Simulation summary

GFN1-xTB (tight binding) predicts that ZrSi5N8 (Pm) has a volume of 12 Å³/atom.